At the r2SCAN level, InAl3N4 (space group Cm) shows a powder d of 1.62 pm/V and a largest d with pump and harmonic polarised alike of 2.34 pm/V.